First-principles data

| Compound | Case | Theory | Remark | ΔEB(Ga 2p) relative to the Ga average in the defect-free film (mean of 5 sites where the atom is Ga) [eV] | Minimum Ga 2p core-level binding-energy shift over 5 Ga sites (relative to the Ga mean in the defect-free film) [eV] | Ga 2p core-level shift (CLS) from the mean Ga 2p BE of the defect-free film, maximum across the 5 sites that are Ga [eV] |
|---|---|---|---|---|---|---|
| InGaZnO4 (amorphous, quench rate = 3 K/ps) | nearest metal to an H on metal at an O vacancy holding two H (charge +2) | LAK ΔSCF on r2SCAN geometries | not checked against measurements; a learned potential made the glass; without the cell's charged background, about 0.2 eV higher per unit of positive charge; some sites include a lasting rearrangement of the glass | 0.22 | -0.04 | 0.44 |